Calculated properties

Within HSE06@PBE, AlGa2As3 (space group Cm) (Cm-type order, 50% pairs of dissimilar atoms) is found to have a theoretical Eg of 1.3 eV.